At the DFT-HSE06 level, cubic CsCaCl₃ shows a volumetric mass density of 2.874 g/cm³, an average nearest-neighbor distance of 2.948 Å, a lattice parameter a of 5.444 Å and an average Ca-site bond length (6 nearest neighbors) of 2.722 Å. Experiment gives it a density of 2.9 g/cm³ and a = 5.396 Å (perovskite).